Relaxed structures from a DFT study of these cases:
- a 2-atom Re cluster on bare ZrN(100)
- a single Re adatom on bare ZrN(100)
- a 3-atom Re cluster on bare ZrN(100)
- a 4-atom Re cluster on bare ZrN(100)
- a 5-atom Re cluster on bare ZrN(100)
- a 6-atom Re cluster on bare ZrN(100)

They can include metastable forms and reference structures, such as a clean host or a free molecule. Learned potentials proposed many of the starting structures, and made any amorphous part.

A slab (N52Re5Zr52), relaxed in PBEsol with the first 52 atoms held:
109
Lattice="11.6696 0 0 0 11.6696 0 0 0 25.4" pbc="T T F"
N 0 0 2
Zr 2.244 0.449 2
N 4.488 0.898 2
Zr 6.732 1.346 2
N 8.977 1.795 2
Zr 11.221 2.244 2
N 1.795 2.693 2
Zr 4.04 3.142 2
N 6.284 3.591 2
Zr 8.528 4.04 2
N 10.772 4.488 2
Zr 1.346 4.937 2
N 3.591 5.386 2
Zr 5.835 5.835 2
N 8.079 6.284 2
Zr 10.323 6.732 2
N 0.898 7.181 2
Zr 3.142 7.63 2
N 5.386 8.079 2
Zr 7.63 8.528 2
N 9.874 8.977 2
Zr 0.449 9.425 2
N 2.693 9.874 2
Zr 4.937 10.323 2
N 7.181 10.772 2
Zr 9.425 11.221 2
Zr 0 0 4.289
N 2.244 0.449 4.289
Zr 4.488 0.898 4.289
N 6.732 1.346 4.289
Zr 8.977 1.795 4.289
N 11.221 2.244 4.289
Zr 1.795 2.693 4.289
N 4.04 3.142 4.289
Zr 6.284 3.591 4.289
N 8.528 4.04 4.289
Zr 10.772 4.488 4.289
N 1.346 4.937 4.289
Zr 3.591 5.386 4.289
N 5.835 5.835 4.289
Zr 8.079 6.284 4.289
N 10.323 6.732 4.289
Zr 0.898 7.181 4.289
N 3.142 7.63 4.289
Zr 5.386 8.079 4.289
N 7.63 8.528 4.289
Zr 9.874 8.977 4.289
N 0.449 9.425 4.289
Zr 2.693 9.874 4.289
N 4.937 10.323 4.289
Zr 7.181 10.772 4.289
N 9.425 11.221 4.289
N 0 0 6.469
Zr 4.031 3.131 6.546
Zr 8.538 4.03 6.546
Zr 3.132 7.639 6.546
Zr 7.639 8.538 6.546
Zr 2.272 0.453 6.59
N 4.497 0.9 6.641
Zr 6.728 1.338 6.558
N 8.967 1.798 6.601
Zr 11.216 2.272 6.59
N 1.798 2.703 6.601
N 6.281 3.587 6.594
N 10.77 4.498 6.641
Zr 1.339 4.941 6.558
N 3.587 5.389 6.594
Zr 5.835 5.835 6.55
N 8.082 6.281 6.594
Zr 10.331 6.728 6.558
N 0.9 7.172 6.641
N 5.389 8.082 6.594
N 9.872 8.967 6.601
Zr 0.453 9.397 6.59
N 2.703 9.871 6.601
Zr 4.941 10.331 6.558
N 7.172 10.77 6.641
Zr 9.398 11.216 6.59
Zr 0 0 8.648
N 2.252 0.452 8.732
N 11.218 2.252 8.731
Zr 6.263 3.61 8.735
Zr 3.61 5.407 8.735
Zr 8.06 6.263 8.735
Zr 5.407 8.06 8.735
N 0.452 9.418 8.731
N 9.418 11.218 8.732
N 4.052 3.174 8.846
N 8.496 4.052 8.846
N 3.174 7.617 8.846
N 7.617 8.496 8.846
Zr 4.487 0.906 8.859
N 6.697 1.366 8.86
Zr 8.914 1.834 8.87
Zr 1.834 2.756 8.87
Zr 10.764 4.488 8.859
N 1.366 4.973 8.86
N 5.835 5.835 8.885
N 10.304 6.697 8.86
Zr 0.906 7.182 8.859
Zr 9.836 8.914 8.87
Zr 2.756 9.836 8.87
N 4.973 10.304 8.86
Zr 7.182 10.764 8.859
Re 1.772 0.36 10.688
Re 11.31 1.773 10.688
Re 0.36 9.896 10.688
Re 9.898 11.31 10.689
Re 0.001 -0.001 12.37

A slab (N52Re6Zr52, net moment 0.3 μB), relaxed in r2SCAN+rVV10 with the first 52 atoms held:
110
Lattice="11.6696 0 0 0 11.6696 0 0 0 25.4" pbc="T T F"
N 0 0 2
Zr 2.244 0.449 2
N 4.488 0.898 2
Zr 6.732 1.346 2
N 8.977 1.795 2
Zr 11.221 2.244 2
N 1.795 2.693 2
Zr 4.04 3.142 2
N 6.284 3.591 2
Zr 8.528 4.04 2
N 10.772 4.488 2
Zr 1.346 4.937 2
N 3.591 5.386 2
Zr 5.835 5.835 2
N 8.079 6.284 2
Zr 10.323 6.732 2
N 0.898 7.181 2
Zr 3.142 7.63 2
N 5.386 8.079 2
Zr 7.63 8.528 2
N 9.874 8.977 2
Zr 0.449 9.425 2
N 2.693 9.874 2
Zr 4.937 10.323 2
N 7.181 10.772 2
Zr 9.425 11.221 2
Zr 0 0 4.289
N 2.244 0.449 4.289
Zr 4.488 0.898 4.289
N 6.732 1.346 4.289
Zr 8.977 1.795 4.289
N 11.221 2.244 4.289
Zr 1.795 2.693 4.289
N 4.04 3.142 4.289
Zr 6.284 3.591 4.289
N 8.528 4.04 4.289
Zr 10.772 4.488 4.289
N 1.346 4.937 4.289
Zr 3.591 5.386 4.289
N 5.835 5.835 4.289
Zr 8.079 6.284 4.289
N 10.323 6.732 4.289
Zr 0.898 7.181 4.289
N 3.142 7.63 4.289
Zr 5.386 8.079 4.289
N 7.63 8.528 4.289
Zr 9.874 8.977 4.289
N 0.449 9.425 4.289
Zr 2.693 9.874 4.289
N 4.937 10.323 4.289
Zr 7.181 10.772 4.289
N 9.425 11.221 4.289
N 1.797 2.696 6.501
Zr 2.247 0.433 6.613
N 4.495 0.9 6.641
Zr 6.737 1.351 6.566
Zr 11.196 2.253 6.587
Zr 4.062 3.157 6.587
Zr 8.534 4.033 6.566
N 10.764 4.493 6.64
Zr 1.343 4.964 6.569
N 3.587 5.402 6.638
Zr 5.816 5.819 6.553
N 8.073 6.275 6.627
Zr 10.334 6.707 6.557
Zr 3.14 7.624 6.575
N 5.381 8.077 6.617
Zr 7.63 8.524 6.573
N 9.879 8.964 6.617
Zr 0.454 9.425 6.576
Zr 4.927 10.333 6.564
N 7.187 10.777 6.608
Zr 9.436 11.224 6.556
N 0 11.668 6.638
N 8.971 1.79 6.678
N 6.295 3.59 6.681
N 0.898 7.185 6.681
N 2.693 9.865 6.656
Zr 1.79 2.732 8.701
N 2.249 0.45 8.808
N 11.207 2.24 8.767
N 4.056 3.152 8.767
N 1.336 4.963 8.814
Zr 8.046 6.308 8.78
Zr 5.414 8.114 8.781
Zr 9.848 8.946 8.777
Zr 7.211 10.736 8.774
Zr 4.608 0.834 8.908
N 6.771 1.318 8.894
Zr 8.969 1.753 8.91
Zr 6.305 3.569 8.913
N 8.484 4.035 8.868
N 5.863 5.852 8.851
N 10.296 6.744 8.851
Zr 0.883 7.211 8.908
N 3.153 7.665 8.869
N 7.633 8.517 8.944
N 0.436 9.393 8.924
Zr 2.707 9.851 8.868
N 4.96 10.312 8.905
N 9.416 11.183 8.88
Zr 11.594 11.556 8.908
Zr 10.64 4.542 9.065
Zr 3.683 5.495 9.063
Re 2.144 0.976 10.719
Re 0.008 2.271 10.718
Re 3.608 3.002 10.72
Re 1.413 4.576 10.818
Re 10.924 4.261 11.727
Re 3.519 5.131 11.728

A slab (N52Re6Zr52, net moment 0.7 μB), relaxed in r2SCAN+rVV10 with the first 52 atoms held:
110
Lattice="11.6696 0 0 0 11.6696 0 0 0 25.4" pbc="T T F"
N 0 0 2
Zr 2.244 0.449 2
N 4.488 0.898 2
Zr 6.732 1.346 2
N 8.977 1.795 2
Zr 11.221 2.244 2
N 1.795 2.693 2
Zr 4.04 3.142 2
N 6.284 3.591 2
Zr 8.528 4.04 2
N 10.772 4.488 2
Zr 1.346 4.937 2
N 3.591 5.386 2
Zr 5.835 5.835 2
N 8.079 6.284 2
Zr 10.323 6.732 2
N 0.898 7.181 2
Zr 3.142 7.63 2
N 5.386 8.079 2
Zr 7.63 8.528 2
N 9.874 8.977 2
Zr 0.449 9.425 2
N 2.693 9.874 2
Zr 4.937 10.323 2
N 7.181 10.772 2
Zr 9.425 11.221 2
Zr 0 0 4.289
N 2.244 0.449 4.289
Zr 4.488 0.898 4.289
N 6.732 1.346 4.289
Zr 8.977 1.795 4.289
N 11.221 2.244 4.289
Zr 1.795 2.693 4.289
N 4.04 3.142 4.289
Zr 6.284 3.591 4.289
N 8.528 4.04 4.289
Zr 10.772 4.488 4.289
N 1.346 4.937 4.289
Zr 3.591 5.386 4.289
N 5.835 5.835 4.289
Zr 8.079 6.284 4.289
N 10.323 6.732 4.289
Zr 0.898 7.181 4.289
N 3.142 7.63 4.289
Zr 5.386 8.079 4.289
N 7.63 8.528 4.289
Zr 9.874 8.977 4.289
N 0.449 9.425 4.289
Zr 2.693 9.874 4.289
N 4.937 10.323 4.289
Zr 7.181 10.772 4.289
N 9.425 11.221 4.289
N 8.078 6.283 6.517
N 11.663 0.008 6.625
Zr 2.245 0.452 6.572
N 4.493 0.893 6.623
Zr 6.74 1.337 6.574
Zr 11.213 2.259 6.566
N 1.798 2.7 6.627
Zr 4.045 3.147 6.56
N 6.285 3.58 6.634
Zr 8.537 4.014 6.592
Zr 1.352 4.945 6.581
Zr 5.798 5.834 6.592
Zr 10.355 6.733 6.594
Zr 3.136 7.62 6.582
N 5.372 8.08 6.645
Zr 7.62 8.559 6.591
N 9.877 8.985 6.63
Zr 0.442 9.418 6.563
N 2.69 9.87 6.619
Zr 4.947 10.313 6.571
Zr 9.418 11.229 6.566
N 8.978 1.79 6.681
N 10.78 4.49 6.667
N 3.58 5.381 6.689
N 0.907 7.182 6.683
N 7.183 10.781 6.683
N 8.544 4.037 8.731
N 5.817 5.832 8.743
Zr 8.061 6.294 8.722
N 10.337 6.726 8.736
N 7.621 8.54 8.741
Zr 0.024 0.034 8.78
Zr 4.468 0.86 8.783
Zr 1.805 2.673 8.785
Zr 2.672 9.898 8.781
N 2.245 0.453 8.933
N 6.72 1.296 8.887
Zr 8.977 1.804 8.918
N 11.231 2.255 8.899
N 4.024 3.097 8.86
Zr 6.249 3.489 8.92
N 1.363 4.926 8.909
Zr 0.904 7.199 8.924
N 3.12 7.635 8.914
Zr 5.301 8.128 8.903
Zr 9.951 9.052 8.92
N 0.471 9.466 8.877
N 4.927 10.323 8.901
Zr 7.206 10.76 8.945
N 9.456 11.263 8.87
Zr 10.804 4.474 8.951
Zr 3.609 5.351 8.952
Re 6.241 5.817 10.747
Re 7.795 8.159 10.746
Re 8.272 4.519 10.773
Re 9.78 6.796 10.775
Re 6.494 7.335 12.561
Re 8.45 6.039 12.713

A slab (N52Re6Zr52), relaxed in RPBE with the first 52 atoms held:
110
Lattice="11.6696 0 0 0 11.6696 0 0 0 25.4" pbc="T T F"
N 0 0 2
Zr 2.244 0.449 2
N 4.488 0.898 2
Zr 6.732 1.346 2
N 8.977 1.795 2
Zr 11.221 2.244 2
N 1.795 2.693 2
Zr 4.04 3.142 2
N 6.284 3.591 2
Zr 8.528 4.04 2
N 10.772 4.488 2
Zr 1.346 4.937 2
N 3.591 5.386 2
Zr 5.835 5.835 2
N 8.079 6.284 2
Zr 10.323 6.732 2
N 0.898 7.181 2
Zr 3.142 7.63 2
N 5.386 8.079 2
Zr 7.63 8.528 2
N 9.874 8.977 2
Zr 0.449 9.425 2
N 2.693 9.874 2
Zr 4.937 10.323 2
N 7.181 10.772 2
Zr 9.425 11.221 2
Zr 0 0 4.289
N 2.244 0.449 4.289
Zr 4.488 0.898 4.289
N 6.732 1.346 4.289
Zr 8.977 1.795 4.289
N 11.221 2.244 4.289
Zr 1.795 2.693 4.289
N 4.04 3.142 4.289
Zr 6.284 3.591 4.289
N 8.528 4.04 4.289
Zr 10.772 4.488 4.289
N 1.346 4.937 4.289
Zr 3.591 5.386 4.289
N 5.835 5.835 4.289
Zr 8.079 6.284 4.289
N 10.323 6.732 4.289
Zr 0.898 7.181 4.289
N 3.142 7.63 4.289
Zr 5.386 8.079 4.289
N 7.63 8.528 4.289
Zr 9.874 8.977 4.289
N 0.449 9.425 4.289
Zr 2.693 9.874 4.289
N 4.937 10.323 4.289
Zr 7.181 10.772 4.289
N 9.425 11.221 4.289
N 1.797 2.696 6.546
Zr 6.736 1.349 6.602
Zr 11.201 2.255 6.63
Zr 4.056 3.157 6.63
Zr 8.537 4.035 6.6
Zr 1.344 4.96 6.606
Zr 5.816 5.822 6.59
N 8.073 6.274 6.647
Zr 10.332 6.708 6.595
Zr 3.141 7.621 6.615
N 5.382 8.078 6.638
Zr 7.63 8.523 6.606
N 9.879 8.963 6.639
Zr 0.453 9.424 6.614
Zr 4.929 10.33 6.603
N 7.187 10.774 6.63
Zr 9.434 11.221 6.595
N 0 0.001 6.666
Zr 2.246 0.438 6.657
N 4.492 0.9 6.669
N 8.974 1.791 6.7
N 6.292 3.589 6.704
N 10.766 4.493 6.672
N 3.587 5.4 6.67
N 0.899 7.181 6.705
N 2.693 9.867 6.677
N 11.204 2.24 8.845
Zr 1.789 2.736 8.774
N 4.057 3.152 8.846
Zr 8.048 6.308 8.826
Zr 5.414 8.113 8.829
Zr 9.849 8.947 8.826
Zr 7.21 10.736 8.824
N 2.249 0.449 8.891
Zr 8.96 1.749 8.949
Zr 6.315 3.57 8.949
N 8.485 4.037 8.943
N 1.336 4.965 8.893
N 5.866 5.852 8.928
N 10.295 6.745 8.927
N 3.156 7.663 8.946
Zr 2.708 9.844 8.907
Zr 4.61 0.829 8.953
N 6.77 1.316 8.976
Zr 0.882 7.216 8.956
N 7.633 8.517 9.014
N 0.434 9.393 9.01
N 4.961 10.308 8.988
N 9.414 11.181 8.962
Zr 11.593 11.553 8.953
Zr 10.636 4.544 9.144
Zr 3.687 5.499 9.144
Re 2.144 0.971 10.82
Re 11.663 2.273 10.822
Re 3.619 3.008 10.824
Re 1.409 4.592 10.929
Re 10.904 4.28 11.852
Re 3.528 5.155 11.855

A slab (N52Re6Zr52), relaxed in PBEsol with the first 52 atoms held:
110
Lattice="11.6696 0 0 0 11.6696 0 0 0 25.4" pbc="T T F"
N 0 0 2
Zr 2.244 0.449 2
N 4.488 0.898 2
Zr 6.732 1.346 2
N 8.977 1.795 2
Zr 11.221 2.244 2
N 1.795 2.693 2
Zr 4.04 3.142 2
N 6.284 3.591 2
Zr 8.528 4.04 2
N 10.772 4.488 2
Zr 1.346 4.937 2
N 3.591 5.386 2
Zr 5.835 5.835 2
N 8.079 6.284 2
Zr 10.323 6.732 2
N 0.898 7.181 2
Zr 3.142 7.63 2
N 5.386 8.079 2
Zr 7.63 8.528 2
N 9.874 8.977 2
Zr 0.449 9.425 2
N 2.693 9.874 2
Zr 4.937 10.323 2
N 7.181 10.772 2
Zr 9.425 11.221 2
Zr 0 0 4.289
N 2.244 0.449 4.289
Zr 4.488 0.898 4.289
N 6.732 1.346 4.289
Zr 8.977 1.795 4.289
N 11.221 2.244 4.289
Zr 1.795 2.693 4.289
N 4.04 3.142 4.289
Zr 6.284 3.591 4.289
N 8.528 4.04 4.289
Zr 10.772 4.488 4.289
N 1.346 4.937 4.289
Zr 3.591 5.386 4.289
N 5.835 5.835 4.289
Zr 8.079 6.284 4.289
N 10.323 6.732 4.289
Zr 0.898 7.181 4.289
N 3.142 7.63 4.289
Zr 5.386 8.079 4.289
N 7.63 8.528 4.289
Zr 9.874 8.977 4.289
N 0.449 9.425 4.289
Zr 2.693 9.874 4.289
N 4.937 10.323 4.289
Zr 7.181 10.772 4.289
N 9.425 11.221 4.289
Zr 6.735 1.35 6.547
N 1.797 2.694 6.476
Zr 8.535 4.036 6.545
Zr 5.819 5.822 6.536
Zr 10.332 6.711 6.54
Zr 7.631 8.524 6.542
Zr 4.928 10.33 6.546
Zr 9.434 11.223 6.539
Zr 2.247 0.436 6.593
N 4.494 0.898 6.606
N 8.972 1.792 6.635
Zr 11.199 2.253 6.569
Zr 4.057 3.156 6.569
N 6.294 3.59 6.635
N 10.764 4.495 6.613
Zr 1.344 4.96 6.55
N 3.589 5.402 6.612
N 8.073 6.278 6.591
N 0.899 7.183 6.638
Zr 3.141 7.623 6.555
N 5.385 8.078 6.585
N 9.877 8.966 6.583
Zr 0.454 9.425 6.555
N 2.693 9.865 6.613
N 7.186 10.773 6.578
N 11.668 11.668 6.604
N 11.205 2.229 8.748
Zr 1.789 2.73 8.652
N 4.059 3.142 8.75
Zr 8.051 6.304 8.73
Zr 5.41 8.11 8.732
Zr 9.853 8.948 8.728
Zr 7.21 10.741 8.727
N 2.248 0.449 8.8
Zr 4.609 0.828 8.835
Zr 8.954 1.756 8.832
Zr 6.318 3.576 8.831
N 8.483 4.037 8.838
N 1.336 4.966 8.782
N 5.868 5.856 8.824
N 10.294 6.75 8.823
Zr 0.882 7.221 8.837
N 3.158 7.666 8.839
Zr 2.708 9.84 8.793
Zr 11.594 11.553 8.835
N 6.767 1.314 8.866
N 7.633 8.519 8.884
N 0.434 9.396 8.892
N 4.963 10.309 8.872
N 9.414 11.182 8.852
Zr 10.641 4.546 8.983
Zr 3.683 5.498 8.985
Re 2.136 1.006 10.68
Re 0.004 2.294 10.673
Re 3.599 3.022 10.675
Re 1.412 4.577 10.76
Re 10.92 4.29 11.661
Re 3.507 5.156 11.665

A slab (N52Re6Zr52, net moment 0.6 μB), relaxed in RPBE with the first 52 atoms held:
110
Lattice="11.6696 0 0 0 11.6696 0 0 0 25.4" pbc="T T F"
N 0 0 2
Zr 2.244 0.449 2
N 4.488 0.898 2
Zr 6.732 1.346 2
N 8.977 1.795 2
Zr 11.221 2.244 2
N 1.795 2.693 2
Zr 4.04 3.142 2
N 6.284 3.591 2
Zr 8.528 4.04 2
N 10.772 4.488 2
Zr 1.346 4.937 2
N 3.591 5.386 2
Zr 5.835 5.835 2
N 8.079 6.284 2
Zr 10.323 6.732 2
N 0.898 7.181 2
Zr 3.142 7.63 2
N 5.386 8.079 2
Zr 7.63 8.528 2
N 9.874 8.977 2
Zr 0.449 9.425 2
N 2.693 9.874 2
Zr 4.937 10.323 2
N 7.181 10.772 2
Zr 9.425 11.221 2
Zr 0 0 4.289
N 2.244 0.449 4.289
Zr 4.488 0.898 4.289
N 6.732 1.346 4.289
Zr 8.977 1.795 4.289
N 11.221 2.244 4.289
Zr 1.795 2.693 4.289
N 4.04 3.142 4.289
Zr 6.284 3.591 4.289
N 8.528 4.04 4.289
Zr 10.772 4.488 4.289
N 1.346 4.937 4.289
Zr 3.591 5.386 4.289
N 5.835 5.835 4.289
Zr 8.079 6.284 4.289
N 10.323 6.732 4.289
Zr 0.898 7.181 4.289
N 3.142 7.63 4.289
Zr 5.386 8.079 4.289
N 7.63 8.528 4.289
Zr 9.874 8.977 4.289
N 0.449 9.425 4.289
Zr 2.693 9.874 4.289
N 4.937 10.323 4.289
Zr 7.181 10.772 4.289
N 9.425 11.221 4.289
N 11.665 0.007 6.646
Zr 2.246 0.451 6.609
N 4.492 0.893 6.644
Zr 6.738 1.339 6.612
Zr 11.216 2.255 6.605
N 1.798 2.698 6.647
Zr 4.044 3.145 6.597
Zr 8.535 4.018 6.633
Zr 1.352 4.942 6.617
Zr 5.801 5.834 6.635
N 8.078 6.284 6.555
Zr 10.351 6.733 6.635
Zr 3.136 7.623 6.619
Zr 7.621 8.555 6.633
Zr 0.443 9.42 6.603
N 2.689 9.871 6.641
Zr 4.943 10.315 6.609
Zr 9.42 11.227 6.601
N 8.979 1.79 6.705
N 6.285 3.583 6.661
N 10.779 4.49 6.696
N 3.582 5.382 6.716
N 0.906 7.18 6.707
N 5.374 8.08 6.674
N 9.875 8.984 6.658
N 7.183 10.779 6.711
Zr 0.025 0.032 8.83
Zr 4.468 0.861 8.833
Zr 1.807 2.672 8.834
N 8.544 4.035 8.808
N 5.818 5.831 8.821
Zr 8.063 6.293 8.783
N 10.338 6.726 8.812
N 7.624 8.539 8.818
Zr 2.673 9.896 8.832
N 4.025 3.096 8.939
N 9.457 11.259 8.948
N 2.246 0.452 9.008
N 6.721 1.296 8.969
Zr 8.979 1.797 8.96
N 11.234 2.251 8.979
Zr 6.245 3.489 8.965
Zr 10.814 4.466 8.995
N 1.364 4.925 8.992
Zr 3.599 5.351 8.998
Zr 0.911 7.201 8.967
N 3.121 7.637 8.996
Zr 5.297 8.131 8.951
Zr 9.95 9.054 8.965
N 0.473 9.465 8.959
N 4.925 10.325 8.981
Zr 7.201 10.768 8.99
Re 6.23 5.816 10.85
Re 7.79 8.168 10.849
Re 8.279 4.51 10.877
Re 9.79 6.793 10.879
Re 6.518 7.317 12.709
Re 8.5 6.005 12.845

A slab (N52Re6Zr52, net moment 0.4 μB), relaxed in PBEsol with the first 52 atoms held:
110
Lattice="11.6696 0 0 0 11.6696 0 0 0 25.4" pbc="T T F"
N 0 0 2
Zr 2.244 0.449 2
N 4.488 0.898 2
Zr 6.732 1.346 2
N 8.977 1.795 2
Zr 11.221 2.244 2
N 1.795 2.693 2
Zr 4.04 3.142 2
N 6.284 3.591 2
Zr 8.528 4.04 2
N 10.772 4.488 2
Zr 1.346 4.937 2
N 3.591 5.386 2
Zr 5.835 5.835 2
N 8.079 6.284 2
Zr 10.323 6.732 2
N 0.898 7.181 2
Zr 3.142 7.63 2
N 5.386 8.079 2
Zr 7.63 8.528 2
N 9.874 8.977 2
Zr 0.449 9.425 2
N 2.693 9.874 2
Zr 4.937 10.323 2
N 7.181 10.772 2
Zr 9.425 11.221 2
Zr 0 0 4.289
N 2.244 0.449 4.289
Zr 4.488 0.898 4.289
N 6.732 1.346 4.289
Zr 8.977 1.795 4.289
N 11.221 2.244 4.289
Zr 1.795 2.693 4.289
N 4.04 3.142 4.289
Zr 6.284 3.591 4.289
N 8.528 4.04 4.289
Zr 10.772 4.488 4.289
N 1.346 4.937 4.289
Zr 3.591 5.386 4.289
N 5.835 5.835 4.289
Zr 8.079 6.284 4.289
N 10.323 6.732 4.289
Zr 0.898 7.181 4.289
N 3.142 7.63 4.289
Zr 5.386 8.079 4.289
N 7.63 8.528 4.289
Zr 9.874 8.977 4.289
N 0.449 9.425 4.289
Zr 2.693 9.874 4.289
N 4.937 10.323 4.289
Zr 7.181 10.772 4.289
N 9.425 11.221 4.289
Zr 2.246 0.451 6.545
Zr 11.215 2.254 6.548
Zr 4.044 3.144 6.542
N 8.078 6.284 6.487
Zr 0.442 9.418 6.546
Zr 9.421 11.226 6.545
N 11.668 0.006 6.587
N 4.49 0.893 6.585
Zr 6.738 1.343 6.553
N 8.979 1.788 6.634
N 1.798 2.695 6.588
N 6.284 3.583 6.598
Zr 8.537 4.017 6.577
N 10.779 4.488 6.63
Zr 1.35 4.941 6.557
N 3.58 5.382 6.644
Zr 5.8 5.835 6.573
Zr 10.352 6.733 6.578
N 0.909 7.179 6.635
Zr 3.138 7.624 6.559
N 5.373 8.082 6.611
Zr 7.62 8.557 6.571
N 9.876 8.984 6.596
N 2.688 9.873 6.583
Zr 4.944 10.316 6.551
N 7.183 10.783 6.639
Zr 0.022 0.03 8.73
Zr 4.471 0.863 8.732
Zr 1.808 2.674 8.733
N 8.548 4.035 8.725
N 5.814 5.838 8.731
Zr 8.061 6.295 8.661
N 10.34 6.721 8.729
N 7.617 8.542 8.729
Zr 2.674 9.894 8.731
Zr 8.981 1.79 8.833
N 4.024 3.095 8.832
Zr 6.244 3.485 8.844
Zr 0.917 7.201 8.839
Zr 5.294 8.134 8.829
Zr 9.955 9.057 8.845
N 0.475 9.467 8.849
N 9.46 11.258 8.838
N 2.246 0.451 8.878
N 6.72 1.297 8.857
N 11.236 2.249 8.864
Zr 10.819 4.462 8.865
N 1.364 4.924 8.873
Zr 3.59 5.35 8.86
N 3.123 7.638 8.878
N 4.924 10.325 8.869
Zr 7.198 10.779 8.854
Re 8.276 4.524 10.726
Re 6.26 5.808 10.699
Re 9.776 6.787 10.729
Re 7.812 8.145 10.699
Re 6.549 7.299 12.53
Re 8.498 6.004 12.672
